First-principles data

At the r2SCAN on HSE06 geometries level, a nearest-neighbor Al$_{Zn}$–Li$_{Zn}$ pair in InGaZnO$_{4}$ (IGZO) [P2/m, #10] (Ga and Zn ordered in rows, charge +1, spin 1/2, about C1 symmetry, nucleus: Li with 4 O at 1.92 to 2.04 Å, part of the defect, 2.01 Å from the atom with the most spin) shows an isotropic ⁷Li hyperfine coupling a of -2.87 MHz, an axial ⁷Li hyperfine coupling b (A∥ = a + 2b) of 2.20 MHz, a quadrupole coupling eQVzz/h of ⁷Li of -0.12 MHz and a net spin on the atom (in its Voronoi cell) of -0.005 electrons. According to DD-PBE0 on HSE06 geometries, a nearest-neighbor Li$_{Ga}$–Li$_{i}$ pair in GaN (gallium nitride) (charge 0, spin 1/2, about Cs symmetry, nucleus: Li with 4 N at 1.85 to 2.29 Å, 1 Li at 2.03 Å and 3 Ga at 2.47 to 2.58 Å, part of the defect, 3.11 Å from the atom with the most spin) has an isotropic ⁷Li hyperfine coupling a of 3.54 MHz, an axial ⁷Li hyperfine coupling b (A∥ = a + 2b) of 0.65 MHz, a quadrupole coupling eQVzz/h of ⁷Li of -0.41 MHz and a net spin on the atom (in its Voronoi cell) of -0.001 electrons.